| Formula | Space group | System | Functional | Remark | Formation energy E_f [eV] |
|---|---|---|---|---|---|
| trigonal O₆PbSrTe | P312 | neutral strontium self-interstitial (Srᵢ), 27-atom simulation cell, with respect to the elemental phases | GAM | - | -2.43 |
| tetragonal Mo₂NbV₅ | I4/mmm | neutral antisite niobium on the vanadium sublattice (Nb_V) (next to 8 V), 32-atom simulation cell, with respect to the elemental phases | DFT (PBEsol) | - | 0.06 |
| cubic Ba₂IrO₆ | Fm3̄m | neutral barium self-interstitial (Baᵢ), 72-atom simulation cell, with respect to the elemental phases | r2SCAN meta-GGA | doubtful | -4.92 |
| orthorhombic SiZnZr₂ | Amm2 | neutral zirconium vacancy (V_Zr) (next to 3 Si and 4 Zn), 28-atom simulation cell, with respect to the elemental phases | r2SCAN meta-GGA | - | 3.82 |